Simulation summary

La<sub>2</sub>Zn<sub>6</sub>Ge<sub>3</sub> (space group P-62m, hexagonal), Ga<sub>Zn</sub> center (7-fold site), substitution level 1/18 | BEEF-vdW | electronic density of states near the Fermi level (within about 0.4 eV): 0.265 states/eV per atom
PtAuBi<sub>2</sub> (space group R-3m, rhombohedral) | AM05 | electronic density of states near the Fermi level (within about 0.4 eV): 0.421 states/eV per atom